Task: estimate the harmonic transition-state theory on RPBE//rev-vdW-DF2 result for the elementary step Zn(C2H5)2F* + * → Zn(C2H5)2* + F* on Mo(110) (remark: the path may not begin at the reactant's pose; no saddle was found on the path).
Answer: log10 of the backward rate constant in s⁻¹ (300 °C, per site at unit coverages) 10.0